compound  system  method  remark  result
an antiparallel bilayer of SnSe2 in AbC CbA stacking  under a vertical pressure of 4 GPa, sites lettered from the bottom, anions in capitals  DFT (LDA)  not checked against measurements  energy (enthalpy) relative to AbC AcB stacking 400.09 meV per unit cell; interlayer spacing between the facing atomic planes 3.291 Å
antiparallel 2L PtSe2 at the AbC AcB → AbC BaC sliding midpoint  compressive normal stress of 8 GPa across the layers, letters run bottom to top, capital letters denote anions  r²SCAN+rVV10  not checked against measurements  energy (enthalpy) relative to AbC AcB stacking 89.49 meV per unit cell; interlayer spacing between the facing atomic planes 2.489 Å
antiparallel bilayer of HfS2 with its upper layer shifted 1/6 of the cell's long diagonal from AbC CbA stacking  under a vertical pressure of 1 GPa, sites lettered from the bottom, anions in capitals, AbC AcB is at 1/3  r²SCAN+rVV10  not checked against measurements  energy (enthalpy) relative to AbC AcB stacking 55.73 meV per unit cell; interlayer spacing between the facing atomic planes 3.214 Å; electrostatic potential step (vacuum above minus below) 10.4 mV
antiparallel-stacked bilayer SnS2 (AbC CbA)  compressive normal stress of 1 GPa across the layers, letters run bottom to top, capital letters denote anions  DFT (LDA)  not checked against measurements  energy (enthalpy) relative to AbC AcB stacking 138.53 meV per unit cell; interlayer spacing between the facing atomic planes 3.457 Å
antiparallel-stacked bilayer ZrSe2 (AbC CbA)  compressive normal stress of 1 GPa across the layers, letters run bottom to top, capital letters denote anions  optB86b-vdW  not checked against measurements; sensitive to the choice of valence shells  energy (enthalpy) relative to AbC AcB stacking 105.58 meV per unit cell; interlayer spacing between the facing atomic planes 3.416 Å
antiparallel-stacked bilayer PtS2 (AbC CbA)  compressive normal stress of 4 GPa across the layers, letters run bottom to top, capital letters denote anions  DFT (LDA)  not checked against measurements  energy (enthalpy) relative to AbC AcB stacking 350.64 meV per unit cell; interlayer spacing between the facing atomic planes 3.191 Å